Simulation summary

Compound & Method & Remark & Energy change on adsorbing an isolated atom on the surface (negative if bound) [eV] \\
\hline
single Co adatom on Rh(1 ML, pseudomorphic)/Ru(0001) & PBEsol & the same calculation in r2SCAN+rVV10 missed its lab check on metal adatoms; the added element's arrangement is assumed & -4.326 \\
one adsorbed Ag atom on an Cu(100) substrate & RPBE & the same calculation in r2SCAN+rVV10 missed its lab check on metal adatoms & -1.891 \\